DFT results

Q: What does PBE0-D3(BJ) on r²SCAN+rVV10 geometries give for the reaction Ta-O + H2O → Ta-OH + H-O of one molecule with one Ta-O bond in amorphous Ta₂O₅ network (at one 2.05 Å bond picked as typical, with the attacked Ta bonded to 6 O, and the leaving O to 3 Ta at angles of 108° and 124° to the bond) (remark: a learned potential made the glass)?
A: The theoretical band gap at Γ of the host cell before the molecule is added is 5.52 eV and the theoretical zone-centre energy gap of the cell before the neighbouring molecule reacts is 5.44 eV.

Task: estimate the RPBE result for H interstitial at the (101) twin boundary in MnP-type NiSi (one solute atom per 1.01 nm²) (remark: not checked against measurements; the fracture surfaces are metastable).
Answer: Rice-Wang change in work of separation per solute atom, solute left in its as-cleaved position (negative if embrittling) -0.51 eV

Q: What does RPBE//rev-vdW-DF2 give for scission of SiH₃I* into SiH₃* and I* on Si-terminated MnP-type RhSi(011) (cell axes ordered b < a < c) (remark: no saddle was found on the path)?
A: The E_max(proposed path) − E(gas-phase reactant) is 0.19 eV.

Q: What does rev-vdW-DF2//r²SCAN+rVV10 give for an inhibitor layer of hexafluoroacetylacetone (enol) (bound by Hhfac + NH2* → C5HO2F6* + NH3) on amorphous Si₃N₄ with surface densities of 4.3 NH₂ and 4.3 NH per nm² (1.16 nm² cell) (remark: r2SCAN+rVV10 missed its lab check on layers' densities and losses; one patch of a glass that a learned potential made; the slab has a lower form)?
A: The saturation packing density, limited by available sites or by a loss of over 0.5 eV in energy gain relative to the first molecule is 1.7 molecules per nm².

Task: estimate the r²SCAN+rVV10 result for an isolated slab of 6 cation layers cleaved from bulk brookite TiO₂ parallel to (100) (indexed on a 9.2 × 5.4 × 5.1 Å cell, bare) (remark: not checked against measurements; these methods wrongly put other TiO2 phases below rutile).
Answer: total energy referenced to the bulk rutile structure (space group P42/mnm) 382.3 meV per cation and energy of the parent bulk crystal relative to bulk rutile (P42/mnm) -15.8 meV per cation

Q: What does HISS + transition-state theory with r²SCAN prefactors give for oxygen vacancy in amorphous In–Zn–O (In:Zn = 1:2) (156-atom sample no. 3) (remark: a learned potential made the glass; not checked against measurements)?
A: The log10 diffusion coefficient (cm²/s) of the defect with charge +2 at T = 100 °C is -20.7, the log10 diffusion coefficient (cm²/s) of the defect with charge +2 at T = 200 °C is -16.4, the log10 diffusion coefficient (cm²/s) of the defect with charge +2 at T = 300 °C is -13.7 and the log10 diffusion coefficient (cm²/s) of the defect with charge +2 at T = 400 °C is -11.8.

Task: estimate the optB88-vdW//rev-vdW-DF2 result for the Mo₅Si₃ (100) surface in I4/mcm (outer planes as cut: Si2/Mo2/Mo2Si2/Mo2 at depths of 0.0/0.9/1.6/2.4 Å, axes: 9.7 × 9.7 × 4.9 Å) (remark: not checked against measurements).
Answer: E_vac − EF 5.10 eV

Task: estimate the harmonic transition-state theory on r²SCAN+rVV10//rev-vdW-DF2 result for the reaction Ir(C2H4)2(Cp)* + H* → Ir(C2H4)2* + CpH* on Si-terminated IrSi(011) (axes b < a < c) (remark: the same calculation in rev-vdW-DF2 missed its lab check on barriers; the path may rise further; only an estimate, as no saddle converged).
Answer: log10 kb (s⁻¹ per site, unit coverages) at 300 °C -18.9

Task: estimate the harmonic transition-state theory on r²SCAN+rVV10//rev-vdW-DF2 result for the reaction Co(tmeda)Cl2* + Si* → Co(tmeda)Cl* + SiCl* on Co/Si-terminated CoSi(100) (tmeda: tetramethylethylenediamine) (remark: the same calculation in rev-vdW-DF2 missed its lab check on barriers; the slab's lower magnetic state isn't used).
Answer: log10 kb (s⁻¹ per site, unit coverages) at 300 °C 11.2

Q: What does transition-state theory on r²SCAN+rVV10 give for H2 adsorbed on amorphous SiO₂ surface of 4.1 OH/nm² carrying the O-MoO₂Br* product of the MoO₂Br₂ step O-H* + MoO₂Br₂ → O-MoO₂Br* + HBr (1.45 nm² cell) (remark: not checked against measurements; one patch of a glass that a learned potential made; the slab has a lower form)?
A: The Arrhenius Ea for molecular desorption at 250 °C is 0.04 eV, the log10 of the prefactor of molecular desorption in s⁻¹ at 250 °C is 13.0, the log10 of the molecular desorption rate constant in s⁻¹ at 150 °C is 12.6, the log10 of the molecular desorption rate constant in s⁻¹ at 250 °C is 12.7, the log10 of the molecular desorption rate constant in s⁻¹ at 350 °C is 12.7 and the log10 of the molecular desorption rate constant in s⁻¹ at 450 °C is 12.7.

Q: What does hybrid DFT (HSE06) give for interstitial B in monoclinic HfO2 in P21/c (charge +2, spin 1/2, about C1 symmetry, nucleus: O with 4 Hf at 2.11 to 2.26 Å, 3.01 Å from the atom with the most spin) (remark: this charge is never the stable one)?
A: The ¹⁷O Fermi contact term is -16.1 MHz, the ¹⁷O anisotropic HFCC A_aniso (A∥ = A_iso + 2A_aniso) is -6.68 MHz, the quadrupolar coupling constant χ of oxygen-17 is 0.49 MHz, the EFG asymmetry parameter η is 0.73, the local spin population from Voronoi analysis is 0.054 electrons and the integrated s spin density inside the atomic PAW sphere is 0.002 electrons.

Task: estimate the HSE06 (partly with r²SCAN force constants) + T-matrix and Boltzmann transport result for an antimony atom occupying a beryllium lattice site in bromellite (BeO) (charge +1, no free-carrier scattering, 1e20 defects/cm³, averaged over directions) (remark: the same calculation in r2SCAN missed its lab check on dopants that give free carriers).
Answer: LTC at 300 K with the defect modelled solely by its mass difference ΔM 191 W/mK